Calculated properties

crystal; case; method; remark; energy relative to the bulk rutile (P42/mnm) phase and free H2O at 0 K [meV per cation]; energy of the crystal that it was cut from relative to the bulk rutile (P42/mnm) phase [meV per cation]
a free-standing (001) film of 6 cation layers cut from brookite (Pbca) TiO2; indexed on a 9.2 × 5.4 × 5.1 Å cell, with 1 H2O taken up on each face per 50 Å² cell; PBEsol on r2SCAN+rVV10 geometries; "not checked against measurements; these methods wrongly put other TiO2 phases below rutile"; 125.7; -41.9